formula & space group & case & method & remark & result \\
\hline
Ni2SiS4 & Fd-3m & - & DFT-HSE06 & - & calculated bandgap energy 1.92 eV \\
Ni2ZnAs2 & #139 & - & r²SCAN+rVV10 & - & ρ_calc 7.55 g/cm^3; formation energy with respect to competing phases 145 meV per atom; cohesive energy per atom 3.66 eV/atom; density of states at the Fermi level 0.39 per eV per atom \\
TiSiOF6 & #14 & - & r²SCAN+rVV10 & - & volume per atom 12.6 Å³ per atom \\
Cu4CrSe5 & #123 & - & r²SCAN+rVV10 & - & volume per atom 17.9 Å³ per atom \\
CaCu3Ge4O12 & Im-3 & - & DFT-r2SCAN & - & net magnetic moment μ 0.15 μ_B/atom \\
MgCuAs & Pnma & (011) surface & DFT-r2SCAN & - & surface energy σ 0.79 J/m2 \\
Ba3Mn2As2Te2 & R-3m & (10-14) surface & r²SCAN+rVV10 & may be polar & surface energy σ 0.63 J/m2 \\
YZrIrO6 & #7 & - & DFT-r2SCAN & - & E_f -2.59 eV/atom \\